First-principles data

At the PBEsol on HSE06 geometries level, Ga-site Ni (Ni_Ga) in gallium nitride (GaN) (charge -1, spin 1, about C1 symmetry, nucleus: Ga with 4 N at 1.90 to 1.96 Å, 3.21 Å from the atom with the most spin) (remark: the isotropic part lacks core polarization) shows an A_iso(⁶⁹Ga) of -15.4 MHz and a ⁶⁹Ga anisotropic hyperfine parameter b (A∥ = a + 2b) of 0.62 MHz.
According to r²SCAN, the H–H complex (Hᵢ–Hᵢ) in zircon-type HfSiO₄ (defect charge 0, C2 point symmetry) has a H–H bond length at the defect of 0.730 Å and a net μ_spin of 0 μB.
According to r²SCAN, a free-standing 1.12 nm thick (10-10) film of MoP (P-6m2) (8 atomic layers, unlike faces with the top one P-terminated, 300 K, current along [1-210]) (remark: not checked against measurements) has a width-normalized ballistic conductance at ΔEF = -0.2 eV of 7.29 G₀/nm, a width-normalized ballistic conductance at ΔEF = -0.1 eV of 7.70 G₀/nm, a width-normalized ballistic conductance at ΔEF = +0.1 eV of 7.46 G₀/nm and a width-normalized ballistic conductance at ΔEF = +0.2 eV of 7.01 G₀/nm.
According to r²SCAN+rVV10, an antiparallel bilayer of ZrSe2 in AbC AcB stacking (sites lettered from the bottom, anions in capitals, doped by two symmetric gates, carriers at 300 K, atoms held fixed) (remark: not checked against measurements) has a carrier fraction in layer 1 (counted from the bottom) at 3×10¹³ cm⁻² hole doping of 0.55, a carrier fraction in layer 2 (counted from the bottom) at 3×10¹³ cm⁻² hole doping of 0.45, a carrier fraction in layer 1 (counted from the bottom) at 1×10¹³ cm⁻² hole doping of 0.62, a carrier fraction in layer 2 (counted from the bottom) at 1×10¹³ cm⁻² hole doping of 0.38, a carrier fraction in layer 1 (counted from the bottom) at 0.3×10¹³ cm⁻² hole doping of 0.70 and a carrier fraction in layer 2 (counted from the bottom) at 0.3×10¹³ cm⁻² hole doping of 0.30.
At the HSE06 (partly with r²SCAN force constants) + T-matrix and Boltzmann transport level, Al-site In (In_Al) in aluminum antimonide (AlSb) (neutral point defects, number density 1·10²⁰ cm⁻³) (remark: the same calculation in r2SCAN missed its lab check) shows a lattice thermal conductivity κL at 200 K of 46.9 W/(m K), a lattice thermal conductivity κL at 400 K of 26.7 W/(m K) and a lattice thermal conductivity κL at 600 K of 18.4 W/(m K).
According to a collision-limit estimate on ωB97M(2)//PBE0-D3(BJ), the gas-phase reaction WCl5(NCO) → WCl5 + NCO (remark: not checked against measurements; spin-orbit coupling is treated only roughly) has a log10 of an upper bound on the high-pressure rate constant in s⁻¹ at 200 °C of -8.7, a log10 of an upper bound on the high-pressure rate constant in s⁻¹ at 300 °C of -3.9 and a log10 of an upper bound on the high-pressure rate constant in s⁻¹ at 400 °C of -0.5.
According to r²SCAN with HSE06 band edges, Al-site Cr (Cr_Al) in MgAl₂O₄ spinel (at the chemical-potential limit giving the lowest formation energy, Δμ(Cr) = 0 eV, Δμ(Al) = -2.11 eV (elemental references)) (remark: a lower state may be missing; the defect may not keep this charge in a larger cell; an unsure finite-size correction; not checked against measurements) has a ΔEf(q = +3) with the Fermi energy at the VBM of -1.97 eV.
At the HSE06 on r²SCAN geometries level, a Ga atom (neighbours O at 1.79, 1.82, 1.85 and 1.89 Å; nearest metal Ga at 3.08 Å; 3.15 Å from the defect) at interstitial H (charge 0; as H on metal; nearest metals Zn at 1.8 Å, Ga at 2.4 Å, Ga at 2.6 Å, Ga at 3.1 Å and Ga at 3.3 Å) in amorphous oxide with a metal composition of In:Ga:Zn = 1:3:2 (remark: a learned potential made the glass; this method's Ga and In couplings were 30 to 70% too small in two measured radicals; the isotropic part lacks core polarization; this form is never the stable one in HSE06) shows a ⁶⁹Ga isotropic hyperfine coupling constant of -20.1 MHz, a ⁶⁹Ga hyperfine tensor eigenvalue closest to zero of -18.8 MHz, a ⁶⁹Ga HFC tensor principal value of intermediate magnitude of -20.3 MHz and a largest-magnitude ⁶⁹Ga A-tensor principal component of -21.1 MHz.
According to PBE0-D3(BJ), gaseous Si(SiMe3)4 has a Si-Si distance (centre to ligand) of 2.345 Å, a q_IAO of the central Si of -0.28 e and a QTAIM charge on the central Si of -0.15 e.
According to PBEsol on r²SCAN+rVV10 geometries, Al-doped rutile TiO₂ with 1 Al replacing Ti and 1 interstitial H per 16 formula units (most stable configuration found, cell and ions fully relaxed, P1 symmetry, ideal rutile axes (a ≤ b)) (remark: not checked against measurements; the rutile cell can't hold a distortion that may lower it) has an avg. O Born effective charge (BEC, aa component) of -2.89 e, a site-averaged b-axis Born effective charge of oxygen of -2.96 e, an average Born effective charge of O along the c axis of -3.56 e, an avg. H Born effective charge (BEC, aa component) of 0.73 e, a site-averaged b-axis Born effective charge of hydrogen of 0.56 e and an average Born effective charge of H along the c axis of 0.49 e.
At the PBE0-D3(BJ)//ωB97X-D3(BJ) level, the gas-phase dissociation Ir(C5Me5)(C2H4)2 → Ir(C5Me5)(C2H4) + C2H4 (remark: not checked against measurements) shows an energy required to break the bond at T = 0 K of 2.15 eV.
At the PBEsol on HSE06 geometries level, a P-site vacancy (V_P) in gallium phosphide (GaP) (charge 0, spin 1/2, about Cs symmetry, nucleus: Ga with 3 P at 2.35 to 2.41 Å, with the most spin, mean of 2 alike) (remark: this charge is never the stable one) shows a Voronoi spin population of the atom of 0.143 electrons.
According to CCSD(T)//ωB97X-D3(BJ), the gas-phase ion-pair process e⁻ + SeO(OH)₂ → SeO(OH)⁺ + OH⁻ + e⁻ (remark: not checked against measurements) has a thermochemical threshold at 0 K of 10.06 eV.
According to transition-state theory on optB88-vdW//r²SCAN+rVV10, the reaction [C4H7O]* + MoOCl4 → Cl* + [C4H7O]MoOCl3* at a full inhibitor layer of butanal (bound by butanal → C4H7O* + ½ H2; 4.0 per nm²) on bare W(110) (1.48 nm² cell, gas at 10 Pa) (remark: not checked against measurements; from a constrained structure, not a true saddle; the adsorbed precursor is ionized, so this holds only at about one per cell; the top may be a constrained point on the way into the layer; with estimated vibrations) has an Arrhenius activation energy referenced to the adsorbed state at 400 °C of 0.36 eV, a base-10 logarithm of the unimolecular rate constant from the adsorbed state in s⁻¹ at 400 °C of 9.5 and a log10 of the site-normalised forward rate (s⁻¹) at 400 °C, reverse step neglected of 4.1.
At the r²SCAN+rVV10 level, ClF3 adsorbed on hydroxylated wurtzite ZnO(10-10), with 3.0 terminal OH, 3.0 bridging OH and 3.0 H2O per nm² (coverage 0.75 per nm², reacted: split into OFCl (with O from the surface, unbound) and 2 × F (on Zn), 2 Cl-F bonds opened) (remark: not checked against measurements; other products may be lower) shows a reactive adsorption energy from the gas (negative if exothermic) of -2.67 eV.
According to r²SCAN, O diffusion along the Σ13 (431)[-111] symmetric tilt grain boundary in bcc Mo (remark: this method missed its lab check) has a migration activation energy Em of the O interstitial along [1̄11] of 0.83 eV and a migration activation energy Em of the O interstitial along [25̄7] of 1.37 eV.